Simulation summary

Task: estimate the r²SCAN result for niobium metal in Im-3m (tensile axis ∥ [100], all other σij = 0) (remark: past the first instability in r2SCAN).
Answer: distance between the Nb-Nb neighbours that the load stretches most (at 5% tensile strain) 3.469 Å